{"compound": "HfNbV2C4", "space_group": "No. 25", "method": "GGA-PBEsol", "elastic Debye temperature θD [K]": 723.0}
{"compound": "InB3P2Sb2", "space_group": "C2", "method": "GGA-PBEsol", "elastic Debye temperature θD [K]": 452.9}
{"compound": "CaCu2In", "space_group": "P4/mmm", "method": "GGA-PBEsol", "elastic Debye temperature θD [K]": 262.0}
{"compound": "PtTe5", "space_group": "No. 10", "method": "HSE", "elastic Debye temperature θD [K]": 193.3}
{"compound": "ZnScGaS3Te", "space_group": "P1", "method": "GGA-PBEsol", "elastic Debye temperature θD [K]": 183.0}
{"compound": "Ge5SSe2Te2", "space_group": "R3m", "method": "r²SCAN", "remark": "doubtful: it relaxed to a cell whose proportions differ from the given one's by over 8%", "elastic Debye temperature θD [K]": 225.9}
{"compound": "HfPd2Cu", "space_group": "I4/mmm", "method": "GGA-PBEsol", "elastic Debye temperature θD [K]": 325.4}
{"compound": "Pd4Ag3Au", "space_group": "R-3m", "method": "EAM (force field)", "elastic Debye temperature θD [K]": 240.0}
{"compound": "Y2ZnIn", "space_group": "No. 123", "method": "HISS", "elastic Debye temperature θD [K]": 298.5}
{"compound": "ordered AlSe0.5S0.5", "space_group": "No. 10", "method": "GGA-PBEsol", "elastic Debye temperature θD [K]": 255.6}
{"compound": "Na2MgSnBr6", "space_group": "No. 146", "method": "GGA-PBEsol", "elastic Debye temperature θD [K]": 169.1}
{"compound": "Al4Se3O2", "space_group": "No. 12", "method": "GGA-PBEsol", "elastic Debye temperature θD [K]": 375.1}
{"compound": "CaLaGa4", "space_group": "No. 44", "method": "HISS", "elastic Debye temperature θD [K]": 300.6}
{"compound": "BaAlGaO4", "space_group": "No. 1", "method": "GGA-PBEsol", "elastic Debye temperature θD [K]": 376.6}
{"compound": "Sr3PdAs4", "space_group": "No. 71", "method": "GGA-PBEsol", "elastic Debye temperature θD [K]": 245.1}
{"compound": "TiZnAl", "space_group": "No. 187", "method": "GGA-PBEsol", "elastic Debye temperature θD [K]": 549.7}